Calculated properties

silicon (100)-(2×1) surface with one NH2 group and one hydrogen atom per dimer and the groups lined up on one side of the row, band of the bend of SiH bonded to three Si (2 modes per cell) at the reacting site before the step N-H* + SiMe3(NMe2) → N-SiMe3* + HNMe2, cell area 1.2 nm²; r2SCAN+rVV10; harmonic wavenumber (intensity-weighted mean): 620 cm-1; harmonic wavenumber with D in place of H: 459 cm-1
bare Ru(0001), loss peak (mostly the antisymmetric C-H stretch of CH3 bonded to N) in the infrared difference spectrum (after less before, reacting groups only, field normal to the surface, 20 cm-1 line width) of the step NMe2* + H* → HNMe2 (earlier: HNMe2 dissociates at a bond to H), 1.0 nm² cell; r2SCAN+rVV10 (remark: such values missed their lab check in r2SCAN+rVV10; the product may have lower forms); harmonic wavenumber: 3036 cm-1
(0001)-oriented β-Si3N4 with 6.0 NH2 and 6.0 NH surface species per nm², band of the umbrella of CH3 bonded to C (one mode per cell) at the reacting site after the step N-H* + Si(nPr)Cl3 → N-Si(nPr)Cl2* + HCl, cell area 1.5 nm²; r2SCAN+rVV10 (remark: such values missed their lab check in r2SCAN+rVV10; the product may have lower forms); harmonic wavenumber: 1387 cm-1
corundum (Al2O3), C_O, charge 0, C2 symmetry, local vibrational mode: the only one; RPBE at r2SCAN's lattice (remark: its lab check passed, but had no case like this; may lie within the host's longitudinal optical band); harmonic wavenumber: 912 cm-1
amorphous SiO2 with 4.1 OH/nm², band of the O-H stretch of OH bonded to Hf and Si (one mode per cell) at the reacting site before the step O-H* + (O)2HfCl2* → (O)3HfCl* + HCl (earlier: HfCl4 binds at O-H and loses Cl as HCl, then the grafted group loses Cl as HCl to another O-H), cell area 1.5 nm²; r2SCAN+rVV10 (remark: such values missed their lab check in r2SCAN+rVV10; one small patch, and a learned potential made the glass); harmonic wavenumber: 3646 cm-1; anharmonic wavenumber (Morse estimate): 3447 cm-1; harmonic wavenumber with D in place of H: 2654 cm-1
hydroxylated monoclinic HfO2(-111) with terminal and bridging OH densities of 2.3 and 2.3 nm⁻² respectively, band of the rock of CH3 bonded to Si (the lower in wavenumber of 2 such; one mode per cell) at the reacting site after the step O-H* + SiMe2(NMe2)2 → O-SiMe2(NMe2)* + HNMe2, cell area 1.3 nm²; r2SCAN+rVV10 (remark: such values missed their lab check in r2SCAN+rVV10; the product may have lower forms); harmonic wavenumber: 730 cm-1; harmonic wavenumber with D in place of H: 567 cm-1
4H-SiC (space group P63mc), C on Si's site next to interstitial H, 4H polytype, charge 0, Cs symmetry, local vibrational mode: the 2nd highest of 5, a bend or wag of H across its bond to C; HSE06 at r2SCAN's lattice; harmonic wavenumber: 1016 cm-1
bixbyite In2O3 (space group Ia-3), C on O's site next to Zn on In's site, charge +3, C1 symmetry, local vibrational mode: the highest of 3, mainly a stretch of O-C; HSE06 at r2SCAN's lattice (remark: its lab check passed, but had no case like this); harmonic wavenumber: 1408 cm-1